Within GGA-PBEsol, MgAu5Ag2 in I4/mmm (+0.75% biaxial strain in the (100) plane) is found to have a density of states within about 0.2 eV of the Fermi level of 0.281 states/eV per atom, an energy relative to the unstrained cell of 0.514 meV/atom and a mean in-plane stress, positive in tension of 0.756 GPa. Within r²SCAN, AgTlVF6 in F-43m (-4.5% biaxial strain in the (111) plane) (remark: doubtful: the run may have ended in a false, metastable or unconverged electronic or spin state) is found to have a density of states within about 0.2 eV of the Fermi level of 0.912 states/eV per atom and an energy relative to the unstrained cell of 5.793 meV/atom. cubic CoNi in #221 was studied in PBEsol+SOC, where its density of states within about 0.2 eV of the Fermi level equals 1.792 states/eV per atom, its largest spin moment on one atom equals 1.701 μB and its largest orbital moment on one atom, in size equals 0.107 μB. In the lab, CoNi (Fm-3m) shows an ordered moment of 1.8 μB (for Co, neutron diffraction). Within MGGAC, 1T-TiSe2 in P-3m1 (+0.75% uniaxial strain along [11-20]) is found to have a density of states within about 0.2 eV of the Fermi level of 0.130 states/eV per atom. Within BEEF-vdW, monoclinic cobalt digermanide in #12 (under biaxial strain of +3% in the (001) plane, other dimensions fixed) is found to have a density of states within about 0.2 eV of the Fermi level of 0.574 states/eV per atom. Within LAK, tetragonal Ir$_3$Al in #140 (at p = 10 GPa) is found to have a density of states within about 0.2 eV of the Fermi level of 0.625 states/eV per atom. tetragonal Ta$_2$Co in #140 was studied in rMS-RPBEl, where its density of states within about 0.2 eV of the Fermi level equals 0.846 states/eV per atom. hexagonal YNiIn in #189 ((10$\bar{1}$0)-plane biaxial strain: +1%) was studied in r²SCAN, where its density of states within about 0.2 eV of the Fermi level equals 0.765 states/eV per atom and its mean in-plane stress, positive in tension equals 1.255 GPa. Within r2SCAN-L, orthorhombic PdNiCuSn in #47 (under +3.6% shear between [001] and [010]) is found to have a density of states within about 0.2 eV of the Fermi level of 0.448 states/eV per atom, a mean Fermi velocity of 5.761 10⁵ m/s, an energy relative to the unstrained cell of 3.071 meV/atom and a shear stress of 1.948 GPa. Within HSE, cubic W$_6$IrRh in #200 is found to have a density of states within about 0.2 eV of the Fermi level of 0.773 states/eV per atom. tetragonal Mn$_2$FePtNi$_2$ in #99 was studied in GGA-PBEsol, where its density of states within about 0.2 eV of the Fermi level equals 0.744 states/eV per atom, its spin polarisation near the Fermi level equals -42.88 %, its largest spin moment on one atom equals 3.478 μB and its orbital moment of the most magnetic element equals 0.016 μB. Within GGA-PBEsol, Ba3YZn4 in P4/mmm is found to have a density of states within about 0.2 eV of the Fermi level of 0.778 states/eV per atom. Within r²SCAN, MnFe2MgN in P4/mmm (-1% biaxial strain in the (001) plane) (remark: doubtful: it relaxed to a cell whose proportions differ from the given one's by over 8%) is found to have a density of states within about 0.2 eV of the Fermi level of 0.447 states/eV per atom, a spin polarisation near the Fermi level of -74.50 %, a largest spin moment on one atom of 3.270 μB, an orbital moment of the most magnetic element of 0.010 μB, an energy relative to the unstrained cell of 2.964 meV/atom and a mean in-plane stress, positive in tension of -4.093 GPa. Within AM05, MgHgPbSnTe4 in P2/m is found to have a density of states within about 0.2 eV of the Fermi level of 0.196 states/eV per atom. hexagonal YRu in #194 was studied in HSE, where its density of states within about 0.2 eV of the Fermi level equals 0.351 states/eV per atom, its mean Fermi velocity equals 7.647 10⁵ m/s, its shear modulus (Hill average) equals 43.32 GPa, its Young's modulus (Hill average) equals 114.6 GPa, its energy relative to the CsCl type structure equals 37.46 meV/atom and its Poisson's ratio (Hill average) equals 0.322. cubic TiPdNi$_4$ in #216 (uniaxial strain ε = -2.4% along [001]) was studied in GGA-PBEsol, where its density of states within about 0.2 eV of the Fermi level equals 1.053 states/eV per atom, its energy relative to the unstrained cell equals 5.518 meV/atom and its uniaxial stress, positive in tension equals -6.199 GPa. trigonal CoAgSn$_2$ in #164 (constrained to the CoCuSn$_2$ lattice) was studied in GGA-PBEsol, where its density of states within about 0.2 eV of the Fermi level equals 0.543 states/eV per atom and its mean Fermi velocity equals 6.383 10⁵ m/s. Within MS2, tetragonal Nb$_4$N$_3$ is found to have a density of states within about 0.2 eV of the Fermi level of 0.385 states/eV per atom. TaAl3 in Fm-3m was studied in r2SCAN+SOC, where its density of states within about 0.2 eV of the Fermi level equals 0.893 states/eV per atom and its mean Fermi velocity equals 3.566 10⁵ m/s. Within HSE, tetragonal CuAl$_8$ in #139 is found to have a density of states within about 0.2 eV of the Fermi level of 0.286 states/eV per atom. orthorhombic Mn$_3$Al$_2$Si in #65 (constrained to the Mn$_3$Al$_2$Ge lattice) was studied in GGA-PBEsol, where its density of states within about 0.2 eV of the Fermi level equals 0.563 states/eV per atom, its spin polarisation near the Fermi level equals -41.31 %, its largest spin moment on one atom equals 2.173 μB, its magnetocrystalline anisotropy (positive for an easy axis) equals -0.089 meV/atom, its magnetocrystalline anisotropy per volume (positive for an easy axis) equals -1.125 MJ/m³ and its orbital moment of the most magnetic element equals 0.023 μB. Within vdW-DF-cx, YRh2Al2 in I4/mmm is found to have a density of states within about 0.2 eV of the Fermi level of 0.496 states/eV per atom. Within vdW-DF2, monoclinic InAuAs$_2$ in #12 ((001)-plane biaxial strain: -1.6%) is found to have a density of states within about 0.2 eV of the Fermi level of 0.246 states/eV per atom and a mean Fermi velocity of 8.422 10⁵ m/s. Within GGA-PBEsol, orthorhombic Ta$_2$RuPt in #65 (uniaxial strain ε = +0.8% along [001]) is found to have a density of states within about 0.2 eV of the Fermi level of 0.550 states/eV per atom, an energy relative to the unstrained cell of 0.444 meV/atom and a uniaxial stress, positive in tension of 1.519 GPa.